Calculated properties

1. unsupported (101) thin film of I41/amd anatase TiO2 with a thickness of 4 metal-atom layers, 2×1 in-plane cell, uptake of 1 NH3 per face per 39 Å²: LDA on r²SCAN+rVV10 geometries (remark: not checked against measurements; these methods wrongly put other TiO2 phases below rutile) formation energy from bulk rutile (P42/mnm) and free NH3 molecules at 0 K 36.3 meV per cation, relative energy of the corresponding bulk phase (bulk rutile, P42/mnm, taken as zero) -35.8 meV per cation